Computed values

## monoclinic Ba6AgO2 in #15
r2SCAN+rVV10 results
remark: the magnetic order is undecided
maximum local moment m_max: 0.04 μB
saturation magnetisation μ_0M_s: 0.02 T
absolute DOS spin polarization at EF: 12 %